DFT results

## Si5GeC6 (space group P31m)
HSE06@PBE results
calculated energy gap: 1.31 eV